formula & system & theory & remark & segregation energy from the film's middle (negative if favorable) [eV per Ge] \\
\hline
free-standing rutile (P42/mnm) TiO$_{2}$(110) slab with 6 cation layers & unpassivated slab, 2×1 in-plane supercell, 1 Ge in place of Ti per 38 Å², dopants in the second cation plane & one-shot HSE06 on r2SCAN+rVV10 orbitals and geometries & the same calculation in r2SCAN+rVV10 missed its lab check & -0.014 \\